Formula	Symmetry	Method	Calculated minimum vertical band gap [eV]
InAl3Sb4	P3m1	r2SCAN+D3(BJ)	0.976